tetragonal ZnPtRhHf [#119]
functional: SOGGA11
formation energy: -0.92 eV per atom

Pt2Si [Fm-3m]
functional: DFT-PBEsol
formation energy: -0.74 eV per atom
experiment: Pt2Si (I4/mmm): formation enthalpy -213 kJ/mol, or -0.737 eV/atom (298 K)